Calculations on the reaction ReF6(g) + Si2H6(g) → Re(SiH3)F5(g) + SiH3F(g) with ωB97X-D3(BJ) yield a Re-F distance (reacting bond in the first reactant) of 1.82 Å, a Re-F Mayer bond order (reacting bond in the first reactant) of 1.07, a Hirshfeld charge on the Re in the first reactant of 0.92 e, a Si-Si distance (reacting bond in the second reactant) of 2.33 Å, a Si-Si Mayer bond order (reacting bond in the second reactant) of 0.95 and a Hirshfeld charge on the Si at the reaction site in the second reactant of 0.2 e. Calculations on the aqueous reaction NH2OH + H14Si9 (SMILES [SiH2]1[SiH]2[SiH2][SiH]3[SiH2][SiH]1[SiH2][SiH]3[SiH2]2) → H15NOSi9 (SMILES NO[Si]12[SiH2][SiH]3[SiH2][SiH]([SiH2][SiH]1[SiH2]3)[SiH2]2) + H2 (undissociated molecules at 1 mol/L in pure water, no explicit solvent) with r2SCAN-D4/SMD//B3LYP-D4 (remark: checked against only a few measurements) yield a Gibbs energy of reaction at 25 °C of -35.9 kJ/mol. Calculations on Si–Ge bond cleavage in Si(GeH3)2(OH)-GeH3 (a cluster model of SiGe) by NH2O⁻ in aqueous solution (3 further explicit waters, etchant at 1 mol/L, associative path) with ωB97M-V/C-PCM//B3LYP-D4 (remark: this method missed its lab check) yield a Gibbs energy of the reactant complex relative to the separated reactants (25 °C) of -31.6 kJ/mol, a Gibbs energy of the first transition state relative to the separated reactants (Si-O forms and H transfer, 25 °C) of 6.7 kJ/mol, a Gibbs energy of the first intermediate relative to the separated reactants (adduct, 25 °C) of -21.9 kJ/mol, a Gibbs energy of the second intermediate relative to the separated reactants (with the bond broken and a new group on the center, 25 °C) of -27.2 kJ/mol, a Gibbs energy of the third transition state relative to the separated reactants (H transfer, 25 °C) of -20.2 kJ/mol and a Gibbs energy of the product complex relative to the separated reactants (25 °C) of -92.0 kJ/mol. With HSE06 on r2SCAN geometries, we obtain for an O atom (bonded to 4 Zn; 2.98 Å from the defect) at an O vacancy holding one H (charge -1; as H on metal; the missing O was bonded to 1 Ga and 3 Zn; nearest metals Zn at 1.3 Å, Ga at 1.7 Å, Zn at 2.0 Å, Zn at 2.1 Å and Zn at 3.2 Å) in a-GaZnO (Ga:Zn = 1:2) (remark: such values missed their lab check; a learned potential made the glass; it may ionize in a larger cell; metals trap two of the electrons, and in HSE06 such forms are almost never as stable as charge +1) a quadrupole coupling C_Q of ¹⁷O of 2.26 MHz. Calculations on an O atom (bonded to 2 Ga and 1 Zn at 1.83 to 2.04 Å) in amorphous In-Ga-Zn oxide (In:Ga:Zn = 1:2:1) (defect-free, quenched sample 5) with HSE06 on r2SCAN geometries (remark: such values missed their lab check; a learned potential made the glass) yield a quadrupole coupling C_Q of ¹⁷O of 5.17 MHz. With rev-vdW-DF2//r2SCAN+rVV10, we obtain for the etch step (*Si)2SiI2 + I(g) → (*Si)SiI3 + *Si• (I• breaking the Si-Si back bond; once the site has reacted with 1 HI) on Si(111) with every top Si atom bearing a single H (1.15 nm² cell) (remark: r2SCAN+rVV10 missed its lab check on barriers; a barrierless path may exist; a lower path may exist; its electronic state is in doubt; semilocal DFT tends to lower or remove radicals' barriers; the path was followed in a higher electronic state) an activation barrier (from the adsorbed state) of 0.53 eV and a reverse barrier of 0.33 eV. Calculations on gaseous V(vinyl)4 (name: tetravinylvanadium) with ωB97M-V without VV10//ωB97X-D3(BJ) (remark: not checked against measurements) yield a mean static electronic polarizability of 22.1 Å³. Calculations on the band of the symmetric Hf-Cl stretch of Cl bonded to Hf (one mode per cell) at the reacting site after the step O-H* + HfCl4 → O-HfCl3* + HCl on Si0.5Ge0.5(100) with OH bonded to each dimer's Si and H bonded to its Ge, alternating from side to side along the dimer row (1.2 nm² cell) with DFT (PBEsol) (remark: not checked against measurements; one random arrangement of the alloy; the product may have lower forms) yield an infrared intensity (per cell, field normal to the surface) of 2.0 km/mol. Calculations on polar orthorhombic (Pca21) HfO2 with La on 12.5% of the cation sites and compensating vacancies on 3.12% of the O sites, with the dopants filling adjacent cation planes in turn, normal to the polar phase's a axis (stress-free, Hf28La4O62 cell, uniform polarization reversal with the polar and spacer layers swapping roles) with r2SCAN+rVV10 yield a mean travel of the anions relative to the cations of 0.497 Å and an effective charge of an anion over its travel of -1.96 e. Calculations on a Mg–Nb defect pair (Mg_{Zr}–Nb_{Zr}) in monoclinic ZrO2 (P21/c, monoclinic) (in its lowest form at each charge) with DD-r2SCAN (remark: its two charges lie on unlike sites or axes; not checked against measurements) yield a transition level above valence band (-1/-2) of 4.63 eV, a pressure coefficient of the transition level's height above the valence band (-1/-2) of 23 meV/GPa and a pressure coefficient of the transition level's depth below the conduction band (-1/-2) of -21 meV/GPa. With DFT (PBEsol), we obtain for layered hexagonal (held flat) AlN with O on 6.25% of the anion sites and compensating vacancies on 2.08% of the cation sites (clamped to the wurtzite phase's (0001) plane at 0% biaxial strain, Al47N45O3 cell) (remark: not checked against measurements) a lattice constant a of 3.114 Å and a lattice constant c of 4.385 Å. Calculations on a Cl atom (bonded to Ga of the surface) of reacted AlCl3 (split into AlCl2 (on Ga and N) and Cl (on Ga)) on pristine GaN(10-10) (coverage 1.01 per nm²) with r2SCAN on r2SCAN+rVV10 geometries (remark: other products may be lower) yield a Bader charge of Cl (ground state) of -0.63 e, a Bader charge of Cl (with the core hole, counting its charge) of 0.07 e and an adsorbate's gain of Bader electrons with the core hole (which overstates the charge transfer) of 0.27.